First-principles data

With r²SCAN+rVV10, we obtain for HfO2 (polar orthorhombic Pca2₁) doped with Ba on 3.12% of the cation sublattice and charge-balanced by vacancies on 1.56% of O sites ((001) film, +3% biaxial strain, Hf31BaO63 SQS cell, homogeneous polarization switching via Pbcm with O crossing the cation planes) an average relative displacement of anions and cations on polarization reversal of 0.756 Å and an effective anion charge averaged over the switching path of -2.12 e. With r²SCAN+rVV10, we obtain for La,Ga-codoped polar orthorhombic (Pca2_1) ZrO2 with La on 3.12% and Ga on 3.12% of the cation sites and compensating vacancies on 1.56% of the O sites (stress-free cell, one SQS of composition Zr30LaGaO63, uniform +P to -P reversal, polar ↔ spacer layers) an average relative displacement of anions and cations on polarization reversal of 0.520 Å and an effective anion charge averaged over the switching path of -1.97 e. With r²SCAN+rVV10, we obtain for Ce-doped polar orthorhombic ZrO2 (Pca2₁) with Ce on 12.5% of cation sites (σ = 0, Zr28Ce4O64 SQS (one configuration), homogeneous P reversal through Pbcm, O anions traversing the metal planes) an average relative displacement of anions and cations on polarization reversal of 0.757 Å and an effective anion charge averaged over the switching path of -2.03 e. Calculations on ZrO2 (polar orthorhombic Pca2₁) doped with Mg on 3.12% of the cation sublattice and charge-balanced by vacancies on 1.56% of O sites (Zr31MgO63 SQS (one configuration), (111) film strained biaxially by +3%, collective polarization reversal with role reversal of polar and spacer layers) with r²SCAN+rVV10 (remark: the polar phase is strongly distorted) yield an average relative displacement of anions and cations on polarization reversal of 0.431 Å and an effective anion charge averaged over the switching path of -1.96 e. Calculations on Ta-doped polar orthorhombic (Pca2_1) HfO2 with Ta on 12.5% of the cation sites and compensating vacancies on 3.12% of the cation sites (σ = 0, Hf27Ta4O64 SQS (one configuration), homogeneous P reversal through Pbcm, O anions traversing the metal planes) with r²SCAN+rVV10 yield an average relative displacement of anions and cations on polarization reversal of 0.678 Å and an effective anion charge averaged over the switching path of -2.04 e. Calculations on Hf0.5Zr0.5O2 (polar orthorhombic Pca2₁) doped with Mg on 3.12% of the cation sublattice and charge-balanced by vacancies on 1.56% of O sites ((111) film, -1% biaxial strain, Zr16Hf15MgO63 SQS cell, homogeneous polarization switching via Pbcm with O crossing the cation planes) with r²SCAN+rVV10 yield an average relative displacement of anions and cations on polarization reversal of 0.686 Å and an effective anion charge averaged over the switching path of -2.00 e. With r²SCAN+rVV10, we obtain for Si-doped polar orthorhombic ZrO2 (Pca2₁) with Si on 6.25% of cation sites (stress-free cell, one SQS of composition Zr30Si2O64, uniform +P to -P reversal, polar ↔ spacer layers) an average relative displacement of anions and cations on polarization reversal of 0.430 Å and an effective anion charge averaged over the switching path of -1.95 e. Calculations on HfO2 (polar orthorhombic Pca2₁) doped with Sr on 6.25% of the cation sublattice and charge-balanced by vacancies on 3.12% of O sites (cell relaxed to zero stress, single Hf30Sr2O62 SQS, all units switched together via the tetragonal structure) with r²SCAN+rVV10 (remark: the tetragonal structure is distorted) yield an average relative displacement of anions and cations on polarization reversal of 0.454 Å and an effective anion charge averaged over the switching path of -1.95 e. Calculations on Ge-doped polar orthorhombic ZrO2 (Pca2₁) with Ge on 6.25% of cation sites ((111) film, -2% biaxial strain, Zr30Ge2O64 SQS cell, homogeneous polarization switching via Pbcm with O crossing the cation planes) with r²SCAN+rVV10 yield an average relative displacement of anions and cations on polarization reversal of 0.760 Å and an effective anion charge averaged over the switching path of -2.03 e. With r²SCAN+rVV10, we obtain for polar orthorhombic (Pca21) Hf0.5Zr0.5O2 with Ca on 3.12% of the cation sites and compensating vacancies on 1.56% of the O sites ((001) film at -2% biaxial strain, one quasi-random Zr16Hf15CaO63 cell, uniform polarization reversal with the polar and spacer layers swapping roles) an average relative displacement of anions and cations on polarization reversal of 0.563 Å and an effective anion charge averaged over the switching path of -2.04 e. With r²SCAN+rVV10, we obtain for HfO2 (polar orthorhombic Pca2₁) doped with Sc on 12.5% of the cation sublattice and charge-balanced by vacancies on 3.12% of O sites (cell relaxed to zero stress, single Hf28Sc4O62 SQS, all units switched together via the tetragonal structure) an average relative displacement of anions and cations on polarization reversal of 0.471 Å and an effective anion charge averaged over the switching path of -1.95 e. Calculations on wurtzite Al0.75Sc0.25N with 16.7% La on the cation sublattice (uniform switching path through layered-hexagonal, (0001) film, ε_biax = -3%, one quasirandom Al28Sc12La8N48 cell) with r²SCAN+rVV10 yield an average relative displacement of anions and cations on polarization reversal of 1.287 Å and an effective anion charge averaged over the switching path of -2.88 e. With r²SCAN+rVV10, we obtain for wurtzite GaN with 8.33% La on the cation sublattice (uniform switching path through layered-hexagonal, (0001) film, ε_biax = +3%, one quasirandom Ga44La4N48 cell) an average relative displacement of anions and cations on polarization reversal of 1.167 Å and an effective anion charge averaged over the switching path of -3.08 e. With r²SCAN+rVV10, we obtain for wurtzite Al0.75Sc0.25N with 4.17% Lu on the cation sublattice (zero external stress, single Al34Sc12Lu2N48 SQS cell, concerted ferroelectric switching via layered hexagonal geometry) an average relative displacement of anions and cations on polarization reversal of 1.085 Å and an effective anion charge averaged over the switching path of -3.00 e. With r²SCAN+rVV10, we obtain for HfO2 in space group Pca2₁ (No. 29) (film orientation (011), biaxial strain +2%, switching mode uniform, path with polar and spacer layers exchanged) an average relative displacement of anions and cations on polarization reversal of 0.533 Å and an effective anion charge averaged over the switching path of -1.91 e. With r²SCAN+rVV10, we obtain for the polar Pca2₁ phase of HfO2 with 6.25 cat.% Al and compensating vacancies on 1.56% of O sites, the Al filling adjacent cation planes perpendicular to b in turn (shift-across path via Pbcm (O crosses the cation planes), homogeneous reversal, Hf30Al2O63 cell, zero stress) an average relative displacement of anions and cations on polarization reversal of 0.770 Å and an effective anion charge averaged over the switching path of -2.02 e. Calculations on cation-codoped polar orthorhombic ZrO2 containing Lu (3.12% of cation sites) and Ta (3.12% of cation sites) (stress-free cell, one SQS of composition Zr30LuTaO64, uniform +P to -P reversal, polar ↔ spacer layers) with r²SCAN+rVV10 yield an average relative displacement of anions and cations on polarization reversal of 0.575 Å and an effective anion charge averaged over the switching path of -1.97 e. Calculations on polar orthorhombic (Pca21) ZrO2 with Lu on 3.12% of the cation sites and Nb on 3.12% of the cation sites (stress-free, one quasi-random Zr30LuNbO64 cell, uniform polarization reversal through the tetragonal structure) with r²SCAN+rVV10 yield an average relative displacement of anions and cations on polarization reversal of 0.575 Å and an effective anion charge averaged over the switching path of -1.97 e. With r²SCAN+rVV10, we obtain for wurtzite GaN with 16.7% Lu on the cation sublattice (uniform switching path through layered-hexagonal, (0001) film, ε_biax = -1%, one quasirandom Ga40Lu8N48 cell) an average relative displacement of anions and cations on polarization reversal of 1.289 Å and an effective anion charge averaged over the switching path of -2.95 e. With r²SCAN+rVV10, we obtain for polar orthorhombic (Pca21) ZrO2 with Y on 6.25% of the cation sites and Ta on 6.25% of the cation sites ((001) film at +2% biaxial strain, one quasi-random Zr28Y2Ta2O64 cell, uniform polarization reversal with oxygen crossing the cation planes, through Pbcm) an average relative displacement of anions and cations on polarization reversal of 0.744 Å and an effective anion charge averaged over the switching path of -2.08 e. Calculations on cation-codoped polar orthorhombic HfO2 containing Al (6.25% of cation sites) and Nb (6.25% of cation sites) (σ = 0, Hf28Al2Nb2O64 SQS (one configuration), homogeneous P reversal through Pbcm, O anions traversing the metal planes) with r²SCAN+rVV10 yield an average relative displacement of anions and cations on polarization reversal of 0.744 Å and an effective anion charge averaged over the switching path of -2.03 e. With r²SCAN+rVV10, we obtain for HfO2 (polar orthorhombic Pca2₁) doped with B on 12.5% of the cation sublattice and charge-balanced by vacancies on 3.12% of O sites (cell relaxed to zero stress, single Hf28B4O62 SQS, all units switched together via the tetragonal structure) (remark: the tetragonal structure is no minimum here, so the path may pass by others) an average relative displacement of anions and cations on polarization reversal of 0.465 Å and an effective anion charge averaged over the switching path of -1.95 e. With r²SCAN+rVV10, we obtain for ZrO2 (polar orthorhombic Pca2₁) doped with Ca on 3.12% of the cation sublattice and charge-balanced by vacancies on 1.56% of O sites ((111) film, -3% biaxial strain, Zr31CaO63 SQS cell, homogeneous polarization switching via Pbcm with O crossing the cation planes) an average relative displacement of anions and cations on polarization reversal of 0.669 Å and an effective anion charge averaged over the switching path of -1.99 e. Calculations on Hf0.5Zr0.5O2 (polar orthorhombic, No. 29) doped with Nb on 6.25% of cation sites and N on 3.12% of anion sites (cell relaxed to zero stress, single Hf15Zr15Nb2O62N2 SQS, all units switched together via the tetragonal structure) with r²SCAN+rVV10 yield an average relative displacement of anions and cations on polarization reversal of 0.565 Å and an effective anion charge averaged over the switching path of -1.96 e. Calculations on Ce-doped polar orthorhombic ZrO2 (Pca2₁) with Ce on 6.25% of cation sites ((111) film, -1% biaxial strain, Zr30Ce2O64 SQS cell, homogeneous polarization switching via Pbcm with O crossing the cation planes) with r²SCAN+rVV10 yield an average relative displacement of anions and cations on polarization reversal of 0.701 Å and an effective anion charge averaged over the switching path of -2.03 e. Calculations on polar orthorhombic (Pca21) ZrO2 with Ge on 3.12% of the cation sites (stress-free, one quasi-random Zr31GeO64 cell, uniform polarization reversal with the polar and spacer layers swapping roles) with r²SCAN+rVV10 yield an average relative displacement of anions and cations on polarization reversal of 0.529 Å and an effective anion charge averaged over the switching path of -1.96 e. Calculations on Mg/Ti co-substituted wurtzite GaN with cation-site fractions of 12.5% Mg and 12.5% Ti (zero external stress, single Ga36Mg6Ti6N48 SQS cell, concerted ferroelectric switching via layered hexagonal geometry) with r²SCAN+rVV10 yield an average relative displacement of anions and cations on polarization reversal of 1.240 Å and an effective anion charge averaged over the switching path of -3.01 e. With r²SCAN+rVV10, we obtain for cation-codoped polar orthorhombic Hf0.5Zr0.5O2 containing Al (6.25% of cation sites) and Ta (6.25% of cation sites) (stress-free cell, one SQS of composition Hf14Zr14Al2Ta2O64, uniform +P to -P reversal, polar ↔ spacer layers) an average relative displacement of anions and cations on polarization reversal of 0.507 Å and an effective anion charge averaged over the switching path of -1.96 e. Calculations on cation-codoped polar orthorhombic ZrO2 containing In (3.12% of cation sites) and Nb (3.12% of cation sites) (stress-free cell, one SQS of composition Zr30InNbO64, uniform +P to -P reversal, polar ↔ spacer layers) with r²SCAN+rVV10 yield an average relative displacement of anions and cations on polarization reversal of 0.573 Å and an effective anion charge averaged over the switching path of -1.97 e. Calculations on Zn/Nb co-substituted wurtzite GaN with cation-site fractions of 33.3% Zn and 16.7% Nb (zero external stress, single Ga24Zn16Nb8N48 SQS cell, concerted ferroelectric switching via layered hexagonal geometry) with r²SCAN+rVV10 yield an average relative displacement of anions and cations on polarization reversal of 1.215 Å and an effective anion charge averaged over the switching path of -3.01 e. Calculations on Al,Ti-codoped polar orthorhombic (Pca2_1) HfO2 with Al on 12.5% and Ti on 6.25% of the cation sites and compensating vacancies on 3.12% of the O sites (σ = 0, Hf26Al4Ti2O62 SQS (one configuration), homogeneous P reversal through Pbcm, O anions traversing the metal planes) with r²SCAN+rVV10 (remark: the polar phase is strongly distorted) yield an average relative displacement of anions and cations on polarization reversal of 0.863 Å and an effective anion charge averaged over the switching path of -2.04 e. Calculations on Zn/Zr co-substituted wurtzite GaN with cation-site fractions of 16.7% Zn and 16.7% Zr (zero external stress, single Ga32Zn8Zr8N48 SQS cell, concerted ferroelectric switching via layered hexagonal geometry) with r²SCAN+rVV10 yield an average relative displacement of anions and cations on polarization reversal of 1.225 Å and an effective anion charge averaged over the switching path of -2.98 e.